{"compound": "Si DB with Si_2O backbonding near the HfO₂/Si(001) interface", "system": "0.4 Å into the Si from interface 1, the upper (001) face of Si against HfO2, total charge 0, reaction: Si-H + H2O → Si-OH + H2", "method": "RPBE", "remark": "one path at one site in one model; more than one step, with one saddle converged; not checked against measurements", "ETS − EFS [eV]": 2.09}
{"compound": "a Si dangling bond (backed by three Si) near the interface of SiO2 on Si(001)", "system": "0.7 Å into the Si from interface 2, total charge +1, reaction: Si-H → bare Si + H in a nearby bond", "method": "HISS", "remark": "one path at one site in one model; the products have a lower arrangement; the same calculation in HSE06 missed its lab check", "ETS − EFS [eV]": 0.47}
{"compound": "Ge(100)-(2×1), with one Br on each dimer atom", "system": "etch step (*Ge)GeBr3 + HBr(g) → *GeH + GeBr4(g) (HBr breaking the last Ge-Ge back bond; once the site has reacted with 2 HBr), 1.28 nm² cell", "method": "HSE06-D3(BJ)//r2SCAN+rVV10 with a ωB97M-V cluster correction", "remark": "r2SCAN+rVV10 missed its lab check on barriers; a barrierless path may exist; a higher saddle may lie on the way; includes the strain of a crowded layer; may include the relief of strain in an etched pit; the saddle covers only a later part of the step; the saddle covers only part of the step", "activation energy of the reverse reaction starting from the adsorbed products [eV]": 2.26}
{"compound": "amorphous SiO₂ with 1.4 free OH per nm²", "system": "ligand transfer O* + GeF4 → O-GeF3* + F*, which hands F to a top Si atom (originally bonded to 4 O), 1.45 nm² slab cell", "method": "ωB97M-V//r2SCAN+rVV10 with a CCSD(T) cluster correction", "remark": "not checked against measurements; a higher saddle may lie on the way; one patch of a glass that a learned potential made; the saddle covers only a later part of the step; the saddle covers only part of the step; the site is in a strained three-membered ring; the surface is metastable, as it has a lower form", "Eb,rev [eV]": 2.21}
{"compound": "H/4H-SiC(0001̄) at a coverage of one H on every surface C site", "system": "etch step (*Si)CH3 + H(g) → *Si• + CH4(g) (H• breaking the last C-Si back bond, from the C side; once the site has reacted with 2 H2), A_cell = 0.98 nm²", "method": "HSE06-D3(BJ)//r2SCAN+rVV10", "remark": "this method missed its lab check on barriers; a lower path may exist; may include the relief of strain in an etched pit; on the hexagonally stacked one of this polytype's two terraces; semilocal DFT tends to lower or remove radicals' barriers", "activation energy of the reverse reaction starting from the adsorbed products [eV]": 3.00}
{"compound": "wurtzite-phase ZnO(101̄0) carrying 3.0 terminal OH/nm², 3.0 bridging OH/nm² and 3.0 H₂O/nm²", "system": "reaction O-H* + SiH2(NEt2)2 → O-SiH2(NEt2)* + HNEt2 (first ligand exchange), in-plane supercell area 1.34 nm²", "method": "r2SCAN+rVV10", "remark": "this method missed its lab check on barriers; a higher saddle may lie on the way; a lower path may exist; crowded by its periodic images; the by-product is still bonded", "reverse reaction barrier relative to the adsorbed product state [eV]": 0.15}
{"compound": "clean IrO₂(110) surface", "system": "etch step CCl4(g) → CCl3 (on 1 Ir) + Cl (on 1 Ir), where the CCl3 is held only through its Cl, with no bond from its C to the surface (CCl4 breaking its C-Cl bond), 1.20 nm² slab cell", "method": "RPBE//r2SCAN+rVV10", "remark": "not checked against measurements; a far lower form of the product probably exists; its electronic state is in doubt", "Eb,rev [eV]": 0.12}
{"compound": "N3≡Ga• dangling bond near the SiO₂/Al₀.₂₅Ga₀.₇₅N polar-face interfaces", "system": "0.6 Å into the Al0.25Ga0.75N from interface 1, the metal face, (0001), of Al0.25Ga0.75N against SiO2, total charge 0, reaction: among the atoms of Ga-Cl + H2O, a step that breaks Al-Cl and forms Al-O", "method": "HISS", "remark": "one path at one site in one model; a more direct path may be much lower; not checked against measurements", "ETS − EFS [eV]": 1.92}